Calculated properties

## Ga4IrRh2La [R-3m, no. 166]
r2SCAN results
nearest-neighbour bond length d(Ir–Ga): 2.56 Å
nearest-neighbour bond length d(Rh–Ga): 2.57 Å
nearest-neighbour bond length d(La–Ga): 3.12 Å

## In3YS6 [P2_1/m, no. 11]
r2SCAN results
E(VB) − E(VB−1): 0.23 eV